DFT results

crystal & symmetry & case & functional & remark & result \\
\hline
cleavage of bromine from surface-bound SiBrCl₃, with SiCl₃ and Br both staying adsorbed, on TaSi₂(101̄2) terminated by silicon & - & - & optB88-vdW//rev-vdW-DF2 & the same calculation in rev-vdW-DF2 missed its lab check & activation barrier from the adsorbed reactant 0.44 eV; energy of the transition state relative to the gas-phase reactant -0.12 eV \\
gas-phase conversion of Rh(acac) into RhH(acac)(OH) by oxidative addition of H₂O & - & acac: acetylacetonate & ωB97X-D3(BJ) & a ground state's spin is unsure & activation entropy at 298 K and 1 bar (from separated reactants, triplet path) -137.7 J/(mol K); zero-point contribution to the activation enthalpy (from separated reactants, triplet path) -5.2 kJ/mol \\
wurtzite GaN with In on 8.33% of the cation sites & - & (0001) film at -2% biaxial strain, one quasi-random Ga44In4N48 cell & r²SCAN+rVV10 & not checked against measurements & longitudinal sound speed along c at open circuit 8.17 km/s \\
diamond (carbon) & - & diffusion of interstitial Au, path: the lowest for long-range travel, charge -1 & DFT (PBEsol) & the same calculation in r2SCAN missed its lab check & migration volume (positive if pressure raises the barrier) 1.2 Å³; slope of the migration barrier with tensile biaxial strain in the (001) plane (minimum over orientations) -113 meV/%; slope of the migration barrier with tensile biaxial strain in the (001) plane (maximum over orientations) -3 meV/%; slope of the migration barrier with tensile strain under uniaxial stress along [110] (minimum over orientations) -413 meV/%; slope of the migration barrier with tensile strain under uniaxial stress along [110] (maximum over orientations) 359 meV/% \\
hafnium oxide (HfO₂) & Pca2₁, no. 29 & H-O pair (Hᵢ–Oᵢ), charge 0, spin 1/2, about C1 symmetry, nucleus: Hf with 7 O at 2.02 to 2.24 Å, 2.08 Å from the atom with the most spin & PBEsol on HSE06 geometries & this charge is never the stable one; the electron may be partly the host's own & net spin on the atom (in its Voronoi cell) -0.010 electrons \\
IGZO (InGaZnO₄) & P2/m, no. 10 & N-vacancy pair (N_{O}–V_{In}), Ga and Zn ordered in rows, charge 0, spin 1, on the In site with 6 O at a mean 2.19 Å and the O site with 1 Ga and 3 In at a mean 2.15 Å, about C1 symmetry, nucleus: In with 5 O at 2.09 to 2.26 Å and 1 N at 2.45 Å, 2.45 Å from the atom with the most spin & hybrid DFT (HSE06) & the isotropic part lacks core polarization & principal ¹¹⁵In hyperfine value (smallest in size) 87.8 MHz; principal ¹¹⁵In hyperfine value (middle in size) 88.6 MHz; principal ¹¹⁵In hyperfine value (largest in size) 120 MHz \\
clean molybdenum (110) surface & - & reaction [C4H9O3P]H* + Mo(NtBu)2(NMe2)2 → [C4H9O3P]Mo(NtBu)2(NMe2)* + HNMe2 (Mo(NtBu)2(NMe2)2 = bis(tert-butylimido)bis(dimethylamido)molybdenum) at a full inhibitor layer of butylphosphonic acid (bound by BuPO3H2 → PC4H10O3* + ½ H2; 5.9 per nm²), less one molecule per cell,, 1.54 nm² surface unit cell, gas-phase pressure of 10 Pa & transition-state theory on r²SCAN+rVV10 & not checked against measurements; from a constrained structure, not a true saddle; the final products' energy is unknown; the reference layer relaxed to a lower form; with estimated vibrations & log10 of the net rate per site in s⁻¹, ignoring competing reactions (150 °C) -52.7; log10 of the net rate per site in s⁻¹, ignoring competing reactions (250 °C) -43.8; log10 of the net rate per site in s⁻¹, ignoring competing reactions (350 °C) -37.8 \\
cadmoselite (cadmium selenide) & - & substitutional As on the Cd site & DD-RSH-CAM & a further charge may be stable & lowest stable charge 0.00 e \\